Calculated properties

bcc silver
functional: PET-OMAD-S (machine-learned potential)
elastic modulus C11: 107.6 GPa
elastic modulus C12: 116.0 GPa
elastic modulus C44: 67.19 GPa
maximum zone-centre vibrational frequency of the computational cell: 167.0 cm^-1